Simulation summary

ZnCuY2As2O2 [P-4m2] by DFT-PBEsol -> formation energy from the elements -1.83 eV per atom
VLiS3 [Cm] by r2SCAN+D3(BJ)-ATM -> formation energy from the elements -0.99 eV per atom
AuAg2Na3F6 [C2/m] by DFT (LDA) -> formation energy from the elements -1.92 eV per atom
MgCu2SnSe4 [I-4] by optB88-vdW -> formation energy from the elements -0.50 eV per atom
Pt6SnPb5 [R32] by DFT-HSE06 -> formation energy from the elements -0.43 eV per atom
CaSr3Ba2O6 [C2/m] by r2SCAN+D3(BJ) -> formation energy from the elements -2.96 eV per atom
MgCaSrSe3 [C2/c] by DFT-PBEsol -> formation energy from the elements -1.74 eV per atom
PdTi2Sb3 [P-4m2] by DFT-r2SCAN -> formation energy from the elements -0.44 eV per atom
GaAlCuAgTe4 [I-4] by DFT-HSE06 -> formation energy from the elements -0.44 eV per atom
Na4BrF3 [Pm-3m] by PET-MAD-S 1.6 (machine-learned potential) -> formation energy from the elements -2.48 eV per atom
GaCu3Mg4 [P4/mmm] by SevenNet-l3i5 (machine-learned potential) -> formation energy from the elements -0.11 eV per atom
PbAlO3 [P-31m] by DFT-HSE06 (remark: doubtful: it includes the strain energy of another functional's geometry) -> formation energy from the elements -1.92 eV per atom
Sc3Zr [Pmm2] by DFT-HSE06 (remark: doubtful: it includes the strain energy of another functional's geometry) -> formation energy from the elements 0.00 eV per atom
CaAgSI [R-3m] by r2SCAN+D3(BJ) -> formation energy from the elements -1.46 eV per atom
LiNaCsSb [R3m] by DFT-HSE06 -> formation energy from the elements -0.53 eV per atom
ordered Sr0.25Ca0.75S [Cmmm] by r2SCAN+D3(BJ)-ATM -> formation energy from the elements -2.55 eV per atom
Hf6AuSn [Pm-3] by N12 -> formation energy from the elements -0.28 eV per atom
ordered GaAs0.25P0.75 [P-43m] by DFT-r2SCAN -> formation energy from the elements -0.50 eV per atom
Ga3Al3B2P8 [R3m] by DFT-HSE06 (remark: doubtful: it includes the strain energy of another functional's geometry) -> formation energy from the elements -0.39 eV per atom
Sr2Li3NaS4 [Cm] by PET-MAD-S 1.6 (machine-learned potential) -> formation energy from the elements -1.85 eV per atom
TiZrHf2N4 [P-6m2] by DFT-PBEsol -> formation energy from the elements -1.82 eV per atom
BAl6Sb3As4 [C2/m] by PET-MAD-S 1.6 (machine-learned potential) -> formation energy from the elements 0.14 eV per atom
Sn2CdSrO6 [R3] by r2SCAN+D3(BJ)-ATM -> formation energy from the elements -2.07 eV per atom
HfCo2Si2 [I4/mmm] by DFT (LDA) -> formation energy from the elements -0.86 eV per atom